| crystal | symmetry | method | remark | result |
|---|---|---|---|---|
| Zr3Mn4Ge4 | No. 71 | r2SCAN, for the best-conducting or the mean polarisation | above a zero of ε1 at 0.81 eV that is too damped to count | energy of the lowest-lying plasmon mode for the most conducting or the mean polarization 17.76 eV |
| SrGeO3 | P21/c | Meep, on r2SCAN with the gap of HSE06 | - | WGP extinction ratio at 193 nm 4.6 dB; pass-axis transmittance of the wire grid at 193 nm 74 % |
| La3ZnGa2 (11-20) surface | No. 164 | r2SCAN | - | surface energy 0.84 J/m^2 |
| Cu2CdGeTe2S2 | C2 | AMSET without the carriers' screening of phonons (r2SCAN's bands fitted to HSE06's, with spin-orbit coupling) | - | Seebeck coefficient calculated with AMSET at 600 K and an electron concentration of 10¹⁹ cm⁻³ -190 μV/K; electron mobility μ_e at 600 K along the second-highest-mobility axis (AMSET) 292 cm² V⁻¹ s⁻¹; electron POP scattering rate at 600 K (undoped crystal) 29.2 per ps; Fröhlich scattering fraction for electrons in the impurity-free crystal at 600 K 90 %; σ (AMSET, n_e = 10¹⁹ cm⁻³, T = 600 K) 273 S/cm |